Computed values

compound	space group	system	functional	remark	result
aqueous [Sn(NO3)2(H2O)2]	-	roughly pentagonal pyramidal, singlet, ligand bound by 4 O; ligand, in any protonation state: nitrate	ωB97M-V/SMD//B3LYP-D4 with no outer waters	-	IAO charge on Sn 1.20 e; avg. IAO charge on a bound NO3 ligand -0.72 e; mean net charge per inner-sphere water molecule in the intrinsic atomic orbital basis 0.12 e; most positive IAO partial charge among the hydrogen atoms 0.429 e
Co solute atom at a CSL interface of Cu(111) and Mo(110)	-	substitution on the most open Cu site at one solute atom per 1.11 nm², 10:8 surface-cell supercell, twisted 5.3°, Mo strained by 0.3% and -1.7%	r²SCAN	not checked against measurements; an idealized interface, with no sites tried inside the Mo	dopant or impurity segregation energy, bulk Cu substitutional site as zero (negative if trapped) -0.21 eV
cubic Y2O3	Ia-3	interstitial H, net spin 1 μB at charge 0 and 0 μB at charge -1, in a metastable form at charge 0	HISS + one-dimensional multiphonon theory with HSE06 coupling	one charge is never the lowest (negative U); the host also self-traps holes; such values missed their lab check badly, and real capture can be far faster	hole trapping cross-section at room temperature, direct multiphonon mechanism, trap charge -1 before capture 2.1e-15 cm²
H-covered Si(001)-2×1, strained by −3.0% in its plane	-	neutral S atom on Si's site, 2.22 nm² cell	r2SCAN+rVV10	a carrier lies partly on the slab's underside; includes a rearrangement of the surface; the dopant has lost some of that site's bonds	change in the cell's outward dipole (with S in the third atomic layer (between the dimer rows), from the slab with S in the ninth atomic layer) 0.14 e Å; change in the cell's outward dipole (with S in the fourth atomic layer (between the dimer rows), from the slab with S in the ninth atomic layer) 0.16 e Å
amorphous In-Ga-Zn-O (In:Ga:Zn = 10:1:1)	-	In atom (bonded to 5 O; 3.70 Å from the defect) at an O vacancy (charge +2; the missing O was bonded to 4 In; nearest metals In at 2.1 Å, In at 2.2 Å, In at 2.5 Å, In at 2.6 Å and Zn at 3.4 Å)	r²SCAN	such values missed their lab check, which had only other elements; a learned potential made the glass	¹¹⁵In NQCC (C_Q) 322 MHz; electric field gradient asymmetry parameter 0.38
cubic C	Fd-3m	B_C–Sn_C complex, charge 0, spin 1/2, about C3v symmetry, nucleus: C with 4 C at 1.52 to 1.54 Å, 3.62 Å from the atom with the most spin, mean of 3 alike	PBEsol on HSE06 geometries	-	carbon-13 contact hyperfine coupling 13.3 MHz; dipolar part of the ¹³C hyperfine interaction, (A∥ − A_iso)/2 2.18 MHz; net unpaired spin inside the atomic Voronoi polyhedron 0.016 electrons
amorphous Ga2O3	-	O atom (bonded to 3 Ga; 2.56 Å from the defect) at an O vacancy (charge 0; the missing O was bonded to 3 Ga; nearest metals Ga at 1.7 Å, Ga at 1.7 Å, Ga at 2.1 Å, Ga at 3.1 Å and Ga at 3.2 Å)	r²SCAN	not checked against measurements; a learned potential made the glass; with the core hole its sign may differ	initial-state O 1s core-level binding energy shift relative to the O average in the defect-free film -0.34 eV; O 1s binding energy shift in the initial-state approximation, relative to the same atom without the defect 0.37 eV
α-Al2O3	-	Ta_Al, spin state with total moment 0 μB for defect charge +2 and 1 μB for defect charge +1	r2SCAN + one-dimensional multiphonon theory with HSE06 coupling	from an extrapolated curve; other routes probably dominate; depends on where the coupling is taken; such values missed their lab check badly, and real capture can be far faster	direct non-radiative multiphonon capture cross-section for electrons at room temperature, defect initially in charge state +2 1.6e-21 cm²
amorphous In-Ga-Zn-O (In:Ga:Zn = 3:1:2)	-	O vacancy with one H 3.6 Å away (charge 0; as H on metal; the missing O was bonded to 3 In and 1 Ga; the metals nearest to the vacant site are Zn at 1.7 Å, Ga at 1.8 Å, In at 2.5 Å, Zn at 2.9 Å and Zn at 3.5 Å)	LAK on r2SCAN geometries	not checked against measurements; a learned potential made the glass; this form is never the stable one in HSE06	RMS field spread σ_B of the whole In, Ga and H EPR hyperfine pattern about its center of gravity 65.9 mT; RMS field spread σ_B of the whole In, Ga and H EPR hyperfine pattern about its center of gravity (largest single-nucleus contribution excluded) 16.6 mT; PR_spin (fraction of cell, ≈170 atoms) 0.048
IrAl	Pm-3m	Mg migration by the vacancy mechanism, on Al's site, paired with a vacancy of Al	r²SCAN	-	net Bader charge of the Mg atom in the transition state 1.58 e; transition-state magnesium magnetic moment 0 μB; defect relaxation volume in the saddle-point configuration 1.5 Å^3; minimum Mg-Ir distance at the transition state 2.37 angstrom
Si(100)-(2×1), with one NH2 and one H on each dimer, and every NH2 on the same side of the row	-	band of the antisymmetric N-H stretch of NH2 bonded to Hf and Si (one mode per cell) at the reacting site after the step N-H* + Hf(NEtMe)4 → N-Hf(NEtMe)3* + HNEtMe, 1.2 nm² cell	GGA-PBEsol	not checked against measurements; the product may have lower forms; rough, from few k-points	total in-plane IR intensity per cell (both components added) 120 km/mol
reaction SiCH3* + H* → CH4* + Si* on Si/Ti-terminated Ti5Si3(0001)	-	-	RPBE//rev-vdW-DF2	the program warned about an electronic state; a stray imaginary mode, so a lower structure may lie near; a lower path, on which other bonds change too, may exist; a much lower path may exist	E_a relative to separately adsorbed reactants 3.72 eV
single Ca atom on freestanding pristine monolayer GaS	-	adsorption site, 64-atom periodic sheet	r2SCAN+rVV10	-	HOMO energy relative to the vacuum level on the atom's side -4.13 eV; E_LUMO − E_vac (atom side) -2.50 eV
GaAs(110) surface without adsorbates	-	reaction CCl4(g) → CCl3* + Cl* (dissociative adsorption; CCl3 goes to the As atom and Cl to the Ga atom) at two top atoms that face each other across a trough (bare Ga and bare As), slab model with a 1.35 nm² lateral cell	rev-vdW-DF2//r2SCAN+rVV10	not checked against measurements	adsorption energy before reaction (negative if bound) -0.38 eV; E_rxn (product vs. separated reactants) -1.29 eV
otherwise clean Ge(001)-2×1 at ε∥ = −1.5%	-	reaction SiH3* → SiH2* + H* (decomposition of an adsorbed fragment; the group's H moves to a surface Ge atom that is two bonds from its site, and its Si atom bonds to a surface Ge atom that is two bonds from its site) at the two atoms of one dimer (Ge-SiH3 and Ge-H), slab model with a 2.48 nm² lateral cell	rev-vdW-DF2//r2SCAN+rVV10	not checked against measurements	reaction energy to the product, at the best site found -0.08 eV
HCOOH* dissociation to COOH* + H* on CO/Ir(111) with 7.8 CO species/nm²	-	slab area 1.03 × 10⁻¹⁴ cm² per cell	harmonic transition-state theory on RPBE//rev-vdW-DF2	the layer rearranges into a higher form than its reference, and a lower one may exist; the saddle is mainly another motion than the bond's breaking; the reactant is unbound in this method, so this means little	log10 of the rate constant of the forward reaction in s⁻¹ at 200 °C 3.9; log10 of the rate constant of the forward reaction in s⁻¹ at 300 °C 5.4; log10 of the rate constant of the forward reaction in s⁻¹ at 400 °C 6.4
MeCp adsorbed on Hf/N-terminated HfN(100)	-	-	RPBE//rev-vdW-DF2	the same calculation in rev-vdW-DF2 missed its lab check	E_f (vs. CH4(g), H2(g)) 6.42 eV
orthorhombic CN4Si2	Aea2	Sc_C	r2SCAN with HSE06 band edges	less sure for a partly filled d or f shell; the host's gap may be too narrow; this method missed its lab check	ε(0/−) − E_v 2.91 eV; E_c − ε(0/−) 2.87 eV
amorphous In-Ga-Zn-O (In:Ga:Zn = 2:1:2)	-	O atom (bonded to 1 In and 3 Zn; 3.35 Å from the defect) at interstitial H (charge +1; as a hydroxyl; nearest metals Zn at 2.5 Å, In at 2.6 Å, In at 2.7 Å, Zn at 2.9 Å and In at 3.1 Å)	LAK on r2SCAN geometries	such values missed their lab check; a learned potential made the glass	electric quadrupole coupling constant C_Q of the O-17 nucleus -3.23 MHz
P adatom on W(211)	-	-	GGA-PBEsol	-	nearest-neighbor W distance at the saddle point of the minimum-barrier hop 2.43 angstrom; h_TS of the easiest hop (zero at the clean surface's outermost atom) 1.18 angstrom; Bader charge at the transition state for the most favourable hop -0.73 e; abs(m_s) of the adatom from Hirshfeld partitioning, saddle point of the lowest-barrier hop 0.00 μB
gaseous SeMe(OtBu)	-	name: (tert-butoxo)(methyl)selenium	r2SCAN-D4//ωB97X-D3(BJ)	not checked against measurements	vertical ionization potential 8.02 eV; adiabatic IE 7.50 eV; adiabatic electron affinity (EA_a) 0.61 eV; vertical detachment energy of the anion 2.00 eV
the reaction Al(MeCp)I2* → AlI2* + (MeCp)* on Al-terminated D023-ZrAl3(110)	-	-	RPBE//rev-vdW-DF2	this method puts whole depositions too far uphill	ΔE_r (each adsorbed species calculated separately) -0.37 eV
β-ZrF4(100) with one ZrF4 adunit	-	reaction ZrI3* + F* + HI(g) → ZrI4* + HF(g) at the added Zr atom (originally bonded to 6 F), periodic surface cell, 1.54 nm² in area	rev-vdW-DF2//r2SCAN+rVV10	not checked against measurements	ΔE_uptake of the ligand 0.78 eV
CH4 on F/H-terminated GaN(10-10) (one F atop every surface Ga, one H atop every surface N)	-	non-dissociative adsorption, θ = 1.01 nm⁻²	r2SCAN+rVV10	-	smallest interatomic distance between non-bonded adsorbate C and surface H atoms 2.63 angstrom; largest Δr(C–H) upon adsorption 0.003 angstrom